Computed values

Task: estimate the r2SCANh result for ordered ZnS0.125Se0.875 (P3m1, No. 156).
Answer: calculated largest Eg near the Fermi energy 2.549 eV and calculated energy of the lowest unoccupied state relative to the highest occupied state 2.549 eV